With HSE06 (relaxed in HSE06), we obtain for one added water molecule (whole or as two hydroxyls) in amorphous Ga-Zn oxide (Ga:Zn = 2:1) (at a site beside a void where it rests at charge 0 as two hydroxyls, with O bonded to Ga at 1.87 Å, Zn at 2.06 Å, and O bonded to Ga at 1.88 Å, Zn at 2.05 Å) (remark: a learned potential made the glass; not checked against measurements, and a related check on crystals missed; one site in one model) an energy change on splitting the molecule into two hydroxyl groups of -0.15 eV.
With DFT-HSE06, we obtain for incorporated water (one molecule, as H2O or two hydroxyls) in InGaZnO4 glass cooled at 3 K ps⁻¹ (at a site beside a void where it rests at charge 0 as two hydroxyls, with O bonded to In at 2.20 Å, In at 2.29 Å, In at 2.44 Å, and O bonded to Ga at 1.91 Å, Zn at 1.98 Å) (remark: a learned potential made the glass; not checked against measurements, and a related check on crystals missed; one site in one model) an energy change on splitting the molecule into two hydroxyl groups of -0.50 eV.
Calculations on one excess H2O in molecular or dissociated (2 OH) form in a-InGaZnO (In/Ga/Zn = 1/2/1) (at a site beside a void where it rests at charge 0 as two hydroxyls, with O bonded to Ga at 1.94 Å, Zn at 2.23 Å, In at 2.29 Å, and O bonded to Ga at 2.10 Å, Ga at 2.13 Å, Zn at 2.44 Å) with DD-PBE0 (remark: a learned potential made the glass; not checked against measurements, and a related check on crystals missed; one site in one model) yield an energy change on splitting the molecule into two hydroxyl groups of -0.03 eV.
Calculations on one added water molecule (whole or as two hydroxyls) in amorphous In-Ga oxide (In:Ga = 2:1) (at a site beside a void where it rests at charge 0 as two hydroxyls, with O bonded to In at 2.16 Å, In at 2.20 Å, In at 2.46 Å, and O bonded to Ga at 2.07 Å, Ga at 2.09 Å, In at 2.38 Å) with HISS (remark: a learned potential made the glass; not checked against measurements, and a related check on crystals missed; one site in one model) yield an energy change on splitting the molecule into two hydroxyl groups of -0.84 eV.
With DFT-r2SCAN, we obtain for one added water molecule (whole or as two hydroxyls) in amorphous In-Zn oxide (In:Zn = 1:1) (at a site beside a void where it rests at charge 0 as two hydroxyls, with O bonded to Zn at 1.99 Å, Zn at 2.10 Å, In at 2.30 Å, and O bonded to In at 2.15 Å, In at 2.23 Å) (remark: a learned potential made the glass; not checked against measurements, and a related check on crystals missed; one site in one model) an energy change on splitting the molecule into two hydroxyl groups of -0.49 eV.
With DD-PBE0, we obtain for a-In2O3 containing one excess H2O as molecular water or two hydroxyls (at a site beside a void where it rests at charge 0 as two hydroxyls, with O bonded to In at 2.14 Å, In at 2.20 Å, and O bonded to In at 2.15 Å, In at 2.22 Å, In at 2.23 Å) (remark: a learned potential made the glass; not checked against measurements, and a related check on crystals missed; one site in one model) an energy change on splitting the molecule into two hydroxyl groups of -0.71 eV.
Calculations on one added water molecule (whole or as two hydroxyls) in amorphous In-Zn oxide (In:Zn = 5:1) (at a site beside a void where it rests at charge 0 as two hydroxyls, with O bonded to In at 2.17 Å, In at 2.30 Å, In at 2.34 Å, and O bonded to In at 2.17 Å, In at 2.32 Å, In at 2.58 Å) with HSE06 (relaxed in HSE06) (remark: a learned potential made the glass; not checked against measurements, and a related check on crystals missed; one site in one model) yield an energy change on splitting the molecule into two hydroxyl groups of -0.32 eV.
Calculations on one excess H2O in molecular or dissociated (2 OH) form in a-InGaZnO (In/Ga/Zn = 2/1/2) (at a site beside a void where it rests at charge 0 as two hydroxyls, with O bonded to Ga at 2.10 Å, Zn at 2.19 Å, In at 2.28 Å, and O bonded to Ga at 1.92 Å, Zn at 2.20 Å, In at 2.22 Å) with DFT-HSE06 (remark: a learned potential made the glass; not checked against measurements, and a related check on crystals missed; one site in one model) yield an energy change on splitting the molecule into two hydroxyl groups of 0.05 eV.
With HSE06 (relaxed in HSE06), we obtain for one excess H2O in molecular or dissociated (2 OH) form in a-InGaZnO (In/Ga/Zn = 2/3/1) (at a site beside a void where it rests at charge 0 as two hydroxyls, with O bonded to Ga at 2.08 Å, In at 2.20 Å, In at 2.36 Å, and O bonded to In at 2.11 Å, In at 2.22 Å) (remark: a learned potential made the glass; not checked against measurements, and a related check on crystals missed; one site in one model) an energy change on splitting the molecule into two hydroxyl groups of -0.47 eV.
With DFT-r2SCAN, we obtain for one added water molecule (whole or as two hydroxyls) in amorphous In-Ga oxide (In:Ga = 1:2) (at a site beside a void where it rests at charge 0 as two hydroxyls, with O bonded to Ga at 1.84 Å, Ga at 1.94 Å, and O bonded to Ga at 1.93 Å, Ga at 2.01 Å) (remark: a learned potential made the glass; not checked against measurements, and a related check on crystals missed; one site in one model) an energy change on splitting the molecule into two hydroxyl groups of -1.04 eV.
Calculations on one excess H2O in molecular or dissociated (2 OH) form in a-InGaZnO (In/Ga/Zn = 2/1/3) (at a site beside a void where it rests at charge 0 as two hydroxyls, with O bonded to Zn at 2.08 Å, In at 2.20 Å, In at 2.30 Å, and O bonded to Zn at 2.00 Å, Zn at 2.01 Å, Zn at 2.31 Å) with DFT-HSE06 (remark: a learned potential made the glass; not checked against measurements, and a related check on crystals missed; one site in one model; includes a lasting rearrangement of the glass) yield an energy change on splitting the molecule into two hydroxyl groups of -0.47 eV.
With DD-PBE0, we obtain for one excess H2O in molecular or dissociated (2 OH) form in a-InGaZnO (In/Ga/Zn = 1/4/1) (at a site beside a void where it rests at charge 0 as two hydroxyls, with O bonded to In at 2.10 Å, In at 2.20 Å, and O bonded to Zn at 1.97 Å, In at 2.16 Å) (remark: a learned potential made the glass; not checked against measurements, and a related check on crystals missed; one site in one model) an energy change on splitting the molecule into two hydroxyl groups of -0.45 eV.
With HISS, we obtain for one added water molecule (whole or as two hydroxyls) in amorphous In-Ga-Zn oxide (In:Ga:Zn = 3:1:1) (at a site beside a void where it rests at charge 0 as two hydroxyls, with O bonded to In at 2.18 Å, In at 2.25 Å, In at 2.27 Å, and O bonded to In at 2.20 Å, In at 2.21 Å) (remark: a learned potential made the glass; not checked against measurements, and a related check on crystals missed; one site in one model) an energy change on splitting the molecule into two hydroxyl groups of -0.47 eV.
Calculations on one added water molecule (whole or as two hydroxyls) in amorphous In-Ga oxide (In:Ga = 1:5) (at a site beside a void where it rests at charge 0 as two hydroxyls, with O bonded to Ga at 1.92 Å, Ga at 2.02 Å, and O bonded to In at 2.18 Å, In at 2.21 Å) with DFT-HSE06 (remark: a learned potential made the glass; not checked against measurements, and a related check on crystals missed; one site in one model) yield an energy change on splitting the molecule into two hydroxyl groups of -0.88 eV.
Calculations on one excess H2O in molecular or dissociated (2 OH) form in a-InGaZnO (In/Ga/Zn = 1/3/2) (averaged over sites lining the voids) with DFT-r2SCAN (remark: a learned potential made the glass; not checked against measurements, and a related check on crystals missed) yield an energy change on splitting the molecule into two hydroxyl groups of -0.53 eV.
Calculations on one excess H2O in molecular or dissociated (2 OH) form in a-InGaZnO (In/Ga/Zn = 3/1/2) (at a site beside a void where it rests at charge 0 as two hydroxyls, with O bonded to Zn at 2.06 Å, In at 2.14 Å, and O bonded to Ga at 1.96 Å, In at 2.34 Å) with DD-PBE0 (remark: a learned potential made the glass; not checked against measurements, and a related check on crystals missed; one site in one model) yield an energy change on splitting the molecule into two hydroxyl groups of -0.21 eV.
Calculations on one added water molecule (whole or as two hydroxyls) in amorphous Ga-Zn oxide (Ga:Zn = 1:1) (at a site beside a void where it rests at charge 0 as two hydroxyls, with O bonded to Ga at 1.88 Å, Ga at 1.98 Å, and O bonded to Ga at 2.00 Å, Ga at 2.14 Å, Ga at 2.20 Å) with HISS (remark: a learned potential made the glass; not checked against measurements, and a related check on crystals missed; one site in one model) yield an energy change on splitting the molecule into two hydroxyl groups of -0.12 eV.
With DD-PBE0, we obtain for one added water molecule (whole or as two hydroxyls) in amorphous Ga-Zn oxide (Ga:Zn = 1:5) (at a site beside a void where it rests at charge 0 as two hydroxyls, with O bonded to Ga at 1.83 Å, Zn at 1.89 Å, and O bonded to Zn at 1.97 Å, Zn at 2.07 Å) (remark: a learned potential made the glass; not checked against measurements, and a related check on crystals missed; one site in one model; includes a lasting rearrangement of the glass) an energy change on splitting the molecule into two hydroxyl groups of -0.06 eV.
Calculations on one added water molecule (whole or as two hydroxyls) in amorphous In-Zn oxide (In:Zn = 1:5) (at a site beside a void where it rests at charge 0 as two hydroxyls, with O bonded to Zn at 1.97 Å, Zn at 2.07 Å, Zn at 2.10 Å, and O bonded to Zn at 1.94 Å, Zn at 2.01 Å, In at 2.21 Å) with DFT-HSE06 (remark: a learned potential made the glass; not checked against measurements, and a related check on crystals missed; one site in one model) yield an energy change on splitting the molecule into two hydroxyl groups of -1.00 eV.
With HISS, we obtain for one excess H2O in molecular or dissociated (2 OH) form in a-InGaZnO (In/Ga/Zn = 5/1/3) (at a site beside a void where it rests at charge 0 as two hydroxyls, with O bonded to In at 2.11 Å, Zn at 2.12 Å, In at 2.28 Å, and O bonded to Zn at 2.13 Å, In at 2.28 Å, Zn at 2.37 Å, Zn at 2.50 Å) (remark: a learned potential made the glass; not checked against measurements, and a related check on crystals missed; one site in one model) an energy change on splitting the molecule into two hydroxyl groups of -0.99 eV.
With DFT-r2SCAN, we obtain for one excess H2O in molecular or dissociated (2 OH) form in a-InGaZnO (In/Ga/Zn = 3/2/1) (at a site beside a void where it rests at charge 0 as two hydroxyls, with O bonded to Zn at 2.08 Å, In at 2.13 Å, In at 2.25 Å, and O bonded to In at 2.13 Å, In at 2.46 Å) (remark: a learned potential made the glass; not checked against measurements, and a related check on crystals missed; one site in one model) an energy change on splitting the molecule into two hydroxyl groups of -0.01 eV.
Calculations on one added water molecule (whole or as two hydroxyls) in amorphous In-Ga-Zn oxide (In:Ga:Zn = 4:2:3) (at a site beside a void where it rests at charge 0 as two hydroxyls, with O bonded to In at 2.19 Å, In at 2.19 Å, Ga at 2.29 Å, and O bonded to In at 2.13 Å, In at 2.16 Å) with DFT-HSE06 (remark: a learned potential made the glass; not checked against measurements, and a related check on crystals missed; one site in one model) yield an energy change on splitting the molecule into two hydroxyl groups of -0.22 eV.
With DFT-HSE06, we obtain for one excess H2O in molecular or dissociated (2 OH) form in a-InGaZnO (In/Ga/Zn = 2/1/1) (at a site beside a void where it rests at charge 0 as two hydroxyls, with O bonded to Zn at 1.97 Å, Zn at 2.04 Å, Ga at 2.08 Å, and O bonded to Zn at 2.01 Å, In at 2.23 Å, In at 2.35 Å) (remark: a learned potential made the glass; not checked against measurements, and a related check on crystals missed; one site in one model; includes a lasting rearrangement of the glass) an energy change on splitting the molecule into two hydroxyl groups of -1.08 eV.
Calculations on one excess H2O in molecular or dissociated (2 OH) form in a-InGaZnO (In/Ga/Zn = 4/1/1) (at a site beside a void where it rests at charge 0 as two hydroxyls, with O bonded to Zn at 2.08 Å, In at 2.26 Å, In at 2.26 Å, and O bonded to In at 2.09 Å, In at 2.17 Å) with DFT-r2SCAN (remark: a learned potential made the glass; not checked against measurements, and a related check on crystals missed; one site in one model) yield an energy change on splitting the molecule into two hydroxyl groups of -0.41 eV.